Computed values

r2SCAN+rVV10 with HSE06 band edges run on Ba4Bi2O (space group I4mm, #107), point defect La_Ba, Wyckoff site 4b, x = 0, y = 0.5, z = 0.16 (remark: further charges may be stable) finished: transition level above valence band (+1/0) = 1.06 eV
HSE06 run on rock-salt PbSe, point defect Se_Pb finished: transition level above valence band (+2/0) = 0.06 eV, transition level below conduction band (+2/0) = 0.66 eV, transition level above valence band (0/-2) = 0.21 eV, transition level below conduction band (0/-2) = 0.51 eV
HSE06 run on HfO2 glass, point defect Cr_Hf, mean across sites (remark: this method failed its lab check; a learned potential made the glass) finished: transition level above valence band (+2/0) = 1.42 eV, transition level below conduction band (+2/0) = 4.19 eV
HSE06 run on Ga4SnSb2Se (space group I-42m, #121), point defect F_Se finished: transition level above valence band (+1/-1) = 0.16 eV, transition level below conduction band (+1/-1) = 0.51 eV